DFT results

## orthorhombic C₆H₈MnO₄S₂ in P2₁2₁2
r²SCAN+rVV10 shifted to the HSE06 gap results
refractive index at long wavelengths: 1.74
electronic permittivity: 3.02
refractive index at 589 nm: 1.76
birefringence at long wavelengths: 0.110
birefringence at 589 nm: 0.116
Abbe number: 49

## trigonal Ag₇Au₃Al in P3m1
DFT (r2SCAN) results
interband ε2 (3 eV): 4.1
interband ε2 (5 eV): 4.1